DFT results

Crystal  Space group  Case  Functional  Remark  Relative energy vs. the C2 ordering with 100% heteroatomic pairs [meV per atom]
monoclinic InScGe2O7  C2  C2 order with 33% unlike pairs  PBEsol  -  0.903
triclinic AgAlSiTe2Se2  P1  -  HSE06  -  10.86
K2AlGaSe4  C2  C2 order with 33% unlike pairs  AM05  doubtful: it includes the strain energy of another functional's geometry  -0.688
triclinic CsRbIn2Br4  P1  -  HSEsol  doubtful: it includes the strain energy of another functional's geometry  -3.078
monoclinic LaYSi2O7  C2/c  C2 order with 33% unlike pairs  HSE06  -  20.66